an isolated pair of neutral V and Bi atoms, lowest electronic state found, relative to the separate atoms by scalar-relativistic CCSD(T) (remark: not checked against measurements; lacks spin-orbit coupling, which matters here) -> interaction energy at a separation of 1.8 Å 6.686 eV, interaction energy at a separation of 2 Å 1.515 eV, interaction energy at a separation of 2.2 Å -0.654 eV